We ran HSE06-D3(BJ)//r²SCAN+rVV10 on the reaction C4H12NOSi* + H* → C4H13NOSi at a full inhibitor layer of bis(dimethylamino)dimethylsilane (bound by SiMe2(NMe2)2 + H* → SiC4H12N* + C2H7N; 0.7 per nm²) on methylated amorphous SiO₂ as a model for SiOCH, with 2.8 Si–CH₃ nm⁻² and 1.4 OH nm⁻² (surface cell area 1.45 nm²) (remark: r2SCAN+rVV10 missed its lab check on layers' densities and losses; from a constrained structure, not a true saddle; one patch of a glass that a learned potential made; the products lie above the transition state; the saddle may be that of another motion; the slab may have a lower form) and found that its energy barrier to reaction is 5.95 eV. When the reaction Si-H* + Ru(dmbd)(CO)3 → Si-Ru(CO)3(dmbd·H)* (Ru(dmbd)(CO)3 = tricarbonyl(2,3-dimethylbutadiene)ruthenium) on Si(100)-(2×1):H with one H per dimer atom (surface cell area 1.18 nm²) is calculated with optB88-vdW//r²SCAN+rVV10 (remark: r2SCAN+rVV10 missed its lab check on barriers; the saddle may be that of another motion), the ΔE‡ (from the adsorbed state) is 1.38 eV and the transition-state energy relative to the separated reactants is 0.65 eV.